HfWO$_{5}$ (space group Pm, #6) by r2SCAN meta-GGA → volume 12.8 Å³/atom
NbCrS$_{5}$ (space group P2$_{1}$/m, #11), 2D slab, 2 layers by r2SCAN+rVV10 → work function 5.23 eV
cubic antiperovskite Ca$_{3}$GeO (space group Pm$\bar{3}$m, #221), substitutional Ba impurity at the Ca site (Ba$_{Ca}$), 1 in 21 by r2SCAN meta-GGA → substitution energy 1.04 eV
Cu2ZnGeTe4 (space group I-4) by OFR2 (remark: doubtful: it includes the strain energy of another functional's geometry) → formation energy -0.19 eV/atom
InSn2Sb (space group I-42d) by r2SCAN meta-GGA → density of states within about 0.2 eV of the Fermi level 0.030 states/eV per atom
D019 Mn$_{3}$Ge, substitutional Sc impurity at the Mn site (Sc$_{Mn}$), 1 in 18 by r2SCAN meta-GGA → lattice constant c 4.295 Å, mean distance from the doped site to its 12 nearest neighbours 2.741 Å, change in volume per atom -3.934 %
Ti$_{2}$Te(100) surface (space group I4/mmm, #139), 8.7 Å film by DFT (PBEsol) → density of states within about 0.2 eV of the Fermi level 1.056 states/eV per atom
Cu$_{3}$Ge(100) surface (space group I4/mmm, #139), 3.7 Å film by HSE06 hybrid DFT → work function 4.29 eV [experiment: Cu3Ge (ε1 (orthorhombic), Pmmn): work function 4.47 eV (film, epitaxial on c-plane sapphire, twinned, average over surface, KPFM)]
In$_{2}$MnZr$_{2}$S$_{6}$(010) surface (space group C2/m, #12), 10.9 Å film by AM05 (remark: not the ground state) → largest spin moment on one atom 4.420 μB
NaAgZnSnS$_{4}$ (space group I$\bar{4}$, #82) by DFT-LDA → formation energy -0.65 eV/atom
Y$_{2}$ZrN$_{3}$ (space group I4/mmm, #139), neutral interstitial O atom (O$_{i}$), 30-atom cell by r2SCAN+D3(BJ)-ATM → density of states within about 0.4 eV of the Fermi level 0.134 states/eV per atom
Pd4Au4Bi, (100) film, about 9 Å thick (on the ordered crystal's own axes), with Li for the outermost Au by HSE06 hybrid DFT → density of states within about 0.2 eV of the Fermi level 0.368 states/eV per atom
CuHgInTe$_{3}$ (space group Cm, #8), neutral native Te interstitial (Te$_{i}$), 36-atom cell by HISS → computed widest gap near the Fermi level 0.943 eV, computed gap between filled and empty levels 0.943 eV
Hf2TaIr (space group P4/mmm), (110) surface, 4.6 Å film by SCAN+rVV10 → work function 4.19 eV
SnSiGe2 (space group Imm2), (010) surface, 13.6 Å film, hydrogen-capped by r2SCAN meta-GGA → electron affinity 4.13 eV
RuNiCu$_{8}$Al$_{2}$ (space group P3m1, #156), substitutional Pt impurity at the Ni site (Pt$_{Ni}$), 1 in 4 by r2SCAN meta-GGA → lattice constant a 4.097 Å, lattice constant c 10.01 Å, mean distance from the doped site to its 8 nearest neighbours 2.583 Å, change in volume per atom 1.165 %
MnPSe4 (space group C2/m), sheet, 1 layer by r2SCAN+rVV10 → magnetic moment 0.40 μB/atom
CaAu$_{2}$In (space group P6$_{3}$/mmc, #194), substitutional Sn impurity at the In site (Sn$_{In}$), 1 in 8 by DFT-LDA → density of states within about 0.4 eV of the Fermi level 0.388 states/eV per atom
HfNb6Mo2, (001) film, about 9 Å thick (on the ordered crystal's own axes), with Ti for the outermost Nb by PBEsol+SOC → density of states within about 0.2 eV of the Fermi level 1.017 states/eV per atom
CSn$_{3}$ (space group Pmmn, #59) by DFT (PBEsol) → density of states within about 0.4 eV of the Fermi level 0.370 states/eV per atom
ordered In$_{0.75}$Al$_{0.25}$P$_{0.625}$As$_{0.375}$ (space group P1, #1), neutral missing P atom (v$_{P}$) (site 3 of 5), 32-atom cell, from the pure elements by r2SCAN meta-GGA → formation energy 2.76 eV
Pb$_{2}$CdSe$_{3}$ (space group P$\bar{3}$m1, #164) by r2SCAN meta-GGA → formation energy -0.66 eV/atom
BiSb$_{3}$Se$_{6}$ (space group Cm, #8), substitutional Si impurity at the Sb site (Si$_{Sb}$) (site 3 of 3), 1 in 9 by r2SCAN+rVV10 → lattice constant a 6.993 Å, lattice constant b 4.038 Å, lattice constant c 19.56 Å, mean distance from the doped site to its 6 nearest neighbours 2.778 Å, change in volume per atom -1.042 %
ZrRu$_{2}$Si$_{2}$ (space group I4/mmm, #139) by r2SCAN meta-GGA → density of states within about 0.4 eV of the Fermi level 0.388 states/eV per atom, shear modulus (Hill average) 90.79 GPa, Young's modulus (Hill average) 236.9 GPa, elastic constant C11 319.4 GPa, elastic constant C12 156.3 GPa, elastic constant C13 135.8 GPa